Computed values

When a Si atom (in Cl2Si; bonded to 2 Cl, and to O and Si of the surface) of reacted SiCl2 (turned into Cl2HOSi (with OH from the slab, on Si)) on α-cristobalite SiO2(101) with 4.9 single silanols per nm² (coverage 0.61 per nm²) is calculated with PBEsol ΔSCF on r2SCAN+rVV10 geometries (remark: its lab check passed, but had no case like this; other products may be lower), the Si 2p3/2 core-electron binding energy (CEBE) from the adsorbate-free substrate's vacuum level on a scale anchored to one measured line is 108.01 eV and the Si 2p3/2 core-level shift with respect to the substrate line is -0.40 eV.
We ran PBEsol ΔSCF on r2SCAN+rVV10 geometries on a surface Si atom (bonded to H and 3 Si; 0.3 Å below the adsorbate-free surface's top heavy atom) beside reacted MeSH (split into CH3S (on Si) and H (on Si)) on clean Si(100)-p(2×2) with buckled dimers (adsorbate coverage of 0.85 per nm²) (remark: its lab check passed, but had no case like this; other products may be lower) and found that its Si 2p3/2 core-electron binding energy (CEBE) from the adsorbate-free substrate's vacuum level on a scale anchored to one measured line is 104.42 eV and its Si 2p3/2 core-level shift with respect to the substrate line is 0.08 eV.
When a surface Si atom (bonded to Co, and to F and N of the adsorbate; 0.6 Å above the adsorbate-free surface's top heavy atom) beside reacted NF3 (split into N (on Co and Si) and 3 × F (on Si)) on CoSi₂(111) (bare, Si-Co-Si termination) (adsorbate coverage of 0.91 per nm²) is calculated with r2SCAN ΔSCF on r2SCAN+rVV10 geometries (remark: its lab check passed, but had no case like this; other products may be lower), the Si 2p3/2 core-level binding energy relative to EF (calibrated against one experimental peak) is 100.38 eV, the Si 2p3/2 core-level shift with respect to the substrate line is 0.99 eV, the initial-state part of BE(Si 2p3/2) − BE(substrate Si 2p3/2) is 0.50 eV and the relaxation contribution to the Si 2p3/2 chemical shift with respect to the substrate peak is 0.49 eV.